Computed values

Calculations on Hf2CrN (P-3m1) with LDA yield a magnetic moment of 0.00 μ_B/atom.